Computed values

With r2SCAN + T-matrix and Boltzmann transport, we obtain for As at the In position (As_In) in rhombohedral Ga1 In1 O4 Zn1 [R3m] (ordered model, neutral, 1e20 defects/cm³) (remark: this method missed its lab check; the real, disordered material conducts heat much less well) an average inverse relaxation time for phonon-defect scattering at 0.5 THz (force-constant change ΔK only) of 0.013 ns⁻¹. With PBEsol (partly with r2SCAN force constants) + T-matrix and Boltzmann transport, we obtain for the Zn interstitial (Zn_i) in β-Ga2O3 (charge +2, no free-carrier scattering, 1e20 defects/cm³) (remark: the same calculation in r2SCAN missed its lab check on dopants that give free carriers; the defect's scattering is probably a little low) an average inverse relaxation time for phonon-defect scattering at 1.5 THz (force-constant change ΔK only) of 6.5 ns⁻¹, an average inverse relaxation time for phonon-defect scattering at 2 THz (force-constant change ΔK only) of 38 ns⁻¹, an average inverse relaxation time for phonon-defect scattering at 3 THz (force-constant change ΔK only) of 150 ns⁻¹, an average inverse relaxation time for phonon-defect scattering at 4 THz (force-constant change ΔK only) of 130 ns⁻¹ and an average inverse relaxation time for phonon-defect scattering at 6 THz (force-constant change ΔK only) of 170 ns⁻¹. Calculations on Hf at the Al position (Hf_Al) in α-Al2O3 (charge -1, no free-carrier scattering, 1e20 defects/cm³) with PBEsol (partly with r2SCAN force constants) + T-matrix and Boltzmann transport (remark: the same calculation in r2SCAN missed its lab check on dopants that give free carriers; the defect's scattering is probably a little low) yield an average inverse relaxation time for phonon-defect scattering at 2 THz (force-constant change ΔK only) of 2.2 ns⁻¹, an average inverse relaxation time for phonon-defect scattering at 3 THz (force-constant change ΔK only) of 14 ns⁻¹, an average inverse relaxation time for phonon-defect scattering at 4 THz (force-constant change ΔK only) of 75 ns⁻¹, an average inverse relaxation time for phonon-defect scattering at 6 THz (force-constant change ΔK only) of 200 ns⁻¹, an average inverse relaxation time for phonon-defect scattering at 8 THz (force-constant change ΔK only) of 170 ns⁻¹ and an average inverse relaxation time for phonon-defect scattering at 12 THz (force-constant change ΔK only) of 190 ns⁻¹. With r2SCAN + T-matrix and Boltzmann transport, we obtain for interstitial Co in 4H-SiC [P63mc] (4H polytype, charge +1, 2 unpaired electrons, no free-carrier scattering, 1e20 defects/cm³) (remark: this method missed its lab check on dopants that give free carriers; the defect's scattering is probably a little low; leaves out scattering by the defect's spin or reorientation) an average inverse relaxation time for phonon-defect scattering at 2 THz (force-constant change ΔK only) of 0.022 ns⁻¹, an average inverse relaxation time for phonon-defect scattering at 3 THz (force-constant change ΔK only) of 0.12 ns⁻¹, an average inverse relaxation time for phonon-defect scattering at 4 THz (force-constant change ΔK only) of 0.42 ns⁻¹, an average inverse relaxation time for phonon-defect scattering at 6 THz (force-constant change ΔK only) of 3.2 ns⁻¹, an average inverse relaxation time for phonon-defect scattering at 8 THz (force-constant change ΔK only) of 35 ns⁻¹ and an average inverse relaxation time for phonon-defect scattering at 12 THz (force-constant change ΔK only) of 84 ns⁻¹.